DFT results

compound, symmetry, system, method, remark, result
alpha-Al2O3, R-3c, "Sb_Al, total spin moment of 0 μB in the +2 charge state and 1 μB in the +1 charge state", HISS, one charge is never the lowest (negative U), mass-weighted displacement ΔQ between the charge states (+2/+1) 2.30 amu^½ Å; largest displacement of an atom between the charge states (+2/+1) 0.20 Å
interstitial H near the interface of amorphous ZrO2 on amorphous Al2O3, -, "2.2 Å into the amorphous Al2O3 from interface 1, bonded to 1 O at charge +1, bonded to 1 Al at charge -1", HSE06, one site in one model; this method missed its lab check; includes rebonding, mass-weighted displacement ΔQ between the charge states (+1/-1) 17.5 amu^½ Å
Si, -, "Co_i, total spin moment of 2 μB in the +1 charge state and 1 μB in the 0 charge state", DD-r²SCAN, the spin is unsure, mass-weighted displacement ΔQ between the charge states (+1/0) 1.90 amu^½ Å; largest displacement of an atom between the charge states (+1/0) 0.21 Å
baddeleyite-type HfO2, -, "Hf_i, overall spin moment 1 μB when the defect charge is +1, 0 μB when it is 0, metastable arrangement when it is +1", HSE06, -, mass-weighted displacement ΔQ between the charge states (+1/0) 3.13 amu^½ Å; largest displacement of an atom between the charge states (+1/0) 0.15 Å
GaP, -, "Ru_Ga, total spin moment of 1 μB in the 0 charge state and 2 μB in the -1 charge state", HSE06, the spin is unsure, mass-weighted displacement ΔQ between the charge states (0/-1) 2.15 amu^½ Å; largest displacement of an atom between the charge states (0/-1) 0.11 Å
A-type La2O3, -, "Zr_La, total spin moment of 1 μB in the 0 charge state and 0 μB in the -1 charge state", r2SCAN, -, mass-weighted displacement ΔQ between the charge states (0/-1) 2.19 amu^½ Å; largest displacement of an atom between the charge states (0/-1) 0.09 Å
MgO, -, "P_O, total spin moment of 2 μB in the +1 charge state and 1 μB in the 0 charge state", r2SCAN, -, mass-weighted displacement ΔQ between the charge states (+1/0) 1.43 amu^½ Å; largest displacement of an atom between the charge states (+1/0) 0.12 Å
4H-SiC, P6_3mc, "(Be_Si–H_i) defect complex, Si k-site, spin moment 1 μB at q = 0, 0 μB at q = -1, not the ground-state structure at q = -1 but a metastable one", HSE06, -, mass-weighted displacement ΔQ between the charge states (0/-1) 0.79 amu^½ Å; largest displacement of an atom between the charge states (0/-1) 0.15 Å
Ge, -, "Co_Ge, total spin moment of 0 μB in the +1 charge state and 1 μB in the 0 charge state", DD-r²SCAN, may be a broken-symmetry spin state; one charge would lose its carrier to a band; this level is far from its measurements, mass-weighted displacement ΔQ between the charge states (+1/0) 0.71 amu^½ Å; largest displacement of an atom between the charge states (+1/0) 0.02 Å
alpha-quartz SiO2, P3221, "vacancy of Si, net spin 0 μB at charge -2 and 1 μB at charge -3", DD-r²SCAN, an unsure charge correction, mass-weighted displacement ΔQ between the charge states (-2/-3) 9.83 amu^½ Å; largest displacement of an atom between the charge states (-2/-3) 1.51 Å
hydrogen interstitial near the heterointerface of an amorphous HfO2 film on amorphous Al2O3, -, "z = 4.6 Å into a-Al2O3 (z = 0 at interface 2), nearest bonded atoms 1 O at q = +1 and 2 Al at q = -1", HSE06, one site in one model; this method missed its lab check; includes rebonding, mass-weighted displacement ΔQ between the charge states (+1/-1) 11.0 amu^½ Å
beta-Ga2O3, C2/m, "interstitial N, net spin 1 μB at charge +2 and 2 μB at charge +1, in a metastable form at charge +2", HISS, -, mass-weighted displacement ΔQ between the charge states (+2/+1) 5.64 amu^½ Å; largest displacement of an atom between the charge states (+2/+1) 0.59 Å